First-principles data

A (1 0 1) slab of Pd5AlGe (space group P4/mmm) was studied in r2SCAN, where its adsorption energy of whole H2S in r2SCAN equals -0.82 eV. Within the study of a defect (r2SCAN, against HSE06's band edges), nickel in an interstitial position (Ni_i) in MgSiAsP (space group I2_12_12_1) is found to have a defect's formation energy in mid-gap, under the growth that favours it of 1.46 eV and an interstitial's formation energy in mid-gap, from its element of 0.77 eV. ordered MgSe0.5S0.5 (space group I-42d) was studied in r2SCAN, where its volume equals 24 Å³/atom. Within an optimally tuned hybrid (PBE-based), ZnBeSi2N4 (space group Pc) is found to have a tuned share of exact exchange at short range of 26.4 % and a spread of the Wannier function that it's tuned on of 1.38 Å². ordered Sn0.25Ge2.75N4 (space group Pm) was studied in r2SCANh, where its computed band gap equals 3.3 eV. Ca15Bi32GeO64 (space group C2/m) was studied in HSE06, where its computed band gap equals 1.9 eV. Within the study of doping limits (r2SCAN, against HSE06's band edges), PbGe4Te4Se (space group R3m) is found to have a n-type doping limit below the conduction-band bottom of 0.71 eV and a p-type doping limit above the valence-band top of -0.22 eV. A (0 1 0) slab of Sr3CaMn3TiO12 (space group Pma2) was studied in r2SCAN (remark: may be polar), where its surface energy equals 1.2 J/m2.